Task: estimate the r2SCAN result for Ge substituting for Sb (site 1 of 4) in Al7P2AsSb4 (space group R3m) (1 in 16) (remark: doubtful: the moment doesn't fit the electron count, so bands are partly filled on this k-mesh).
Answer: net spin moment of the cell 0.555 μB and largest spin moment on one atom 0.059 μB

Q: What does PBEsol give for monoclinic La4NiPt3Sn2 (space group Cm)?
A: The formation energy is -0.9 eV/atom.

Q: What does LDA give for monoclinic MnFeS3 (010) (space group P2_1/m) (film thickness 4.8 Å) (remark: doubtful)?
A: The magnetic moment is 0.1 μB/atom.

Task: estimate the PET-MAD-S 1.6 (machine-learned potential) result for monoclinic Ge2BiSbSe5 (space group Cm) (remark: doubtful: the cell and its end members may not have kept one structure).
Answer: energy of mixing from Ge2Bi2Se5 and Ge2Sb2Se5 in the Cm structure -0.946 meV/atom

Q: What does r2SCAN give for the (100) surface of Cs2UO4 (space group I4/mmm) (8.7 Å film)?
A: The calculated smallest direct gap is 1.668 eV.

Task: estimate the HISS result for the (010) surface of AgCu9 (space group C2/m) (3.6 Å film) (remark: doubtful: it includes the strain energy of another functional's geometry).
Answer: surface energy 1.3 J/m2

Task: estimate the r2SCAN result for a neutral In vacancy (next to 4 P) in In3GaP2Sb2 (space group R3m) (32-atom cell, from the pure elements).
Answer: formation energy 4.0 eV

Task: estimate the SCAN+rVV10 result for monoclinic Ti2W2C3 (110) (space group C2/m) (film thickness 8.7 Å).
Answer: work function 3.4 eV